First-principles data

DFT-LDA run on MoSi7C8 (I-4m2), Ga substituting for Si (site 2 of 2), 1 in 14 finished: DOS within ~0.4 eV of E_F = 0.221 states/eV per atom, total spin moment m_s of the cell = 0.003 Bohr magnetons, largest local magnetic moment (spin contribution) = 0.003 Bohr magnetons
DFT (PBEsol) run on W₅GeSi₉ (I4mm), titanium dopant on a tungsten site (site 3 of 5), 20% Ti doping finished: DOS within ~0.4 eV of E_F = 0.218 states/eV per atom
DFT-LDA run on GaGe₂Sb (I4̄2d) finished: DOS within ~0.4 eV of E_F = 0.078 states/eV per atom
r²SCAN+SOC run on NbZr₃C₂N₂ (P6̄m2) finished: DOS within ~0.4 eV of E_F = 0.301 states/eV per atom
GAM run on Al₃CuAg₂W₂ (P4mm), titanium dopant on a tungsten site (next to 4 Ag, 4 Al and 4 Cu), substituted fraction x = 1/8 finished: DOS within ~0.4 eV of E_F = 0.658 states/eV per atom
DFT (PBEsol) run on SrPd3Au2 (P6/mmm) finished: DOS within ~0.4 eV of E_F = 0.592 states/eV per atom
r²SCAN+SOC run on Sc₄SiS₃ (I4/mmm), phosphorus dopant on a sulfur site (site 1 of 2), substituted fraction x = 1/12 finished: DOS within ~0.4 eV of E_F = 0.338 states/eV per atom
vdW-DF-C09 run on FeCo2NiSe6 (R3), neutral Ni-on-Co antisite (site 1 of 2), 30-atom cell finished: DOS within ~0.4 eV of E_F = 0.760 states/eV per atom
AM05 run on Sn4As3S (Cmmm), neutral S-on-Sn antisite (next to 5 As and 1 S), 32-atom cell finished: DOS within ~0.4 eV of E_F = 0.404 states/eV per atom
r²SCAN+rVV10+SOC run on AlCu₂Pt₂ (R3̄m), neutral copper on the aluminum site, 35 atoms/cell finished: DOS within ~0.4 eV of E_F = 0.516 states/eV per atom
OFR2 run on InBP₂ (R3m), gallium dopant on an indium site (site 2 of 2), substituted fraction x = 1/8 finished: DOS within ~0.4 eV of E_F = 0.068 states/eV per atom
hybrid DFT (HSE06) run on Ag₄Mg₂Ba (I4/mmm), neutral barium vacancy, 28 atoms/cell finished: DOS within ~0.4 eV of E_F = 0.320 states/eV per atom
OFR2 run on cubic V₃Si finished: DOS within ~0.4 eV of E_F = 1.232 states/eV per atom
DFT (r2SCAN) run on AlCr (Imma), neutral aluminum on the chromium site, 36 atoms/cell (remark: doubtful) finished: DOS within ~0.4 eV of E_F = 0.467 states/eV per atom, spin polarisation in the vicinity of the Fermi level = -5.80 %, total spin moment m_s of the cell = 1.276 Bohr magnetons, largest local magnetic moment (spin contribution) = 2.012 Bohr magnetons
DFT (PBEsol) run on Fe₃V₂Ge (P6₃/mmc) finished: DOS within ~0.4 eV of E_F = 1.091 states/eV per atom, spin polarisation in the vicinity of the Fermi level = 8.57 %, largest local magnetic moment (spin contribution) = 1.514 Bohr magnetons
hybrid DFT (HSE06) run on CuZr₂P (Amm2), neutral zirconium vacancy (next to 4 Cu and 3 P), 28 atoms/cell finished: DOS within ~0.4 eV of E_F = 0.457 states/eV per atom
DFT (r2SCAN) run on Co₇Ru₅ (P3m1), manganese dopant on a cobalt site (site 1 of 7), 14.3% Mn doping finished: DOS within ~0.4 eV of E_F = 0.945 states/eV per atom, spin polarisation in the vicinity of the Fermi level = -24.24 %, total spin moment m_s of the cell = 13.39 Bohr magnetons, largest local magnetic moment (spin contribution) = 3.548 Bohr magnetons
r²SCAN+SOC run on In₃Rh₂Ti₃ (P6̄2m), neutral indium vacancy, 24 atoms/cell finished: DOS within ~0.4 eV of E_F = 0.680 states/eV per atom
DFT (r2SCAN) run on Mg2VRh5B2 (P4/mbm), neutral Rh-on-V antisite, 40-atom cell finished: DOS within ~0.4 eV of E_F = 0.373 states/eV per atom, spin polarisation in the vicinity of the Fermi level = 10.55 %, largest local magnetic moment (spin contribution) = 0.653 Bohr magnetons
r²SCAN+SOC run on Ta2WTiC4 (Cmmm), neutral Ta-on-W antisite, 32-atom cell finished: DOS within ~0.4 eV of E_F = 0.309 states/eV per atom
r²SCAN+SOC run on CuAg₂ (P3̄m1), cadmium dopant on a silver site (site 1 of 3), substituted fraction x = 1/24 finished: DOS within ~0.4 eV of E_F = 0.267 states/eV per atom
vdW-DF3-opt1 run on PdSrSb (I4₁md) finished: DOS within ~0.4 eV of E_F = 0.457 states/eV per atom
DFT (PBEsol) run on ScRhCu4 (F-43m), neutral Sc-on-Cu antisite, 24-atom cell finished: DOS within ~0.4 eV of E_F = 0.569 states/eV per atom
DFT (r2SCAN) run on PtSe₂ (Pnma) finished: DOS within ~0.4 eV of E_F = 0.325 states/eV per atom